{"formula": "amorphous indium gallium zinc oxide with an atomic ratio of In:Ga:Zn = 3:1:2", "case": "hydroxyl's O at interstitial H (charge -1; with two electrons trapped on metals)", "xc": "LAK ΔSCF on r2SCAN geometries", "remark": "a learned potential made the glass; most sites may ionize in a larger cell; some sites aren't minima in HSE06; some sites include a lasting rearrangement of the glass; most sites are probably less stable than at charge +1", "O 1s ΔBE spread (1σ over 28 sites) [eV]": 0.47}
{"formula": "amorphous indium gallium zinc oxide with an atomic ratio of In:Ga:Zn = 10:1:1", "case": "hydroxyl's O at an O vacancy holding two H (charge +2)", "xc": "r2SCAN ΔSCF", "remark": "a learned potential made the glass; some sites include a lasting rearrangement of the glass", "O 1s ΔBE spread (1σ over 7 sites) [eV]": 0.25}